compound & theory & remark & E$_{diss}$ at 0 K [eV] \\
\hline
gas-phase dissociation Rh(NMe2)3⁻ → Rh(NMe2)2 + NMe2⁻ & ωB97M-V//ωB97X-D3(BJ) & not checked against measurements & 2.53 \\
SiBrI$_{2}$⁻ + Cl dissociation channel of isolated SiClBrI$_{2}$⁻ & ωB97M-V//ωB97X-D3(BJ) & not checked against measurements & 2.70 \\
gas-phase dissociation ScCl2(NEtMe)⁻ → ScCl2⁻ + NEtMe & ωB97M-V//ωB97X-D3(BJ) & not checked against measurements & 3.37 \\
gas-phase fragmentation of precursor ion Mo(C2H4)(CO)2⁺ to product ion Mo(CO)2⁺ and neutral C2H4 & ωB97M-V//ωB97X-D3(BJ) & not checked against measurements; a ground state's spin is unsure & 1.49 \\
breakup of the free MoF(OH)⁻ ion into separated MoF and OH⁻ fragments & ωB97M-V//ωB97X-D3(BJ) & not checked against measurements; a ground state's spin is unsure & 3.34 \\
gas-phase reaction Ge(SiH$_{3}$)$_{4}$⁻ → Ge(SiH$_{3}$)$_{3}$⁻ + SiH$_{3}$ & ωB97M-V//ωB97X-D3(BJ) & not checked against measurements & 0.65 \\
breakup of the free HfCl$_{2}$(OH)$_{2}$⁻ ion into separated HfCl$_{2}$(OH) and OH⁻ fragments & ωB97M-V//ωB97X-D3(BJ) & not checked against measurements & 4.24 \\
gas-phase dissociation MgCl(SMe)⁻ → Mg(SMe) + Cl⁻ & ωB97M-V//ωB97X-D3(BJ) & not checked against measurements & 2.12 \\
gas-phase dissociation SiH2Me⁻ → SiHMe + H⁻ & ωB97M-V//ωB97X-D3(BJ) & not checked against measurements & 3.16 \\
dissociation of WOCl$_{4}$(C$_{2}$H$_{4}$)⁻ into WOCl$_{3}$(C$_{2}$H$_{4}$) and Cl⁻ in the gas phase & ωB97M-V//ωB97X-D3(BJ) & not checked against measurements & 2.71 \\
gas-phase dissociation MoCl4(PMe3)2⁺ → MoCl3(PMe3)2⁺ + Cl & ωB97M-V//ωB97X-D3(BJ) & not checked against measurements & 1.84 \\
gas-phase dissociation WCp(CO)⁺ → W(CO) + Cp⁺ & ωB97M-V//ωB97X-D3(BJ) & not checked against measurements; a ground state's spin is unsure & 6.55 \\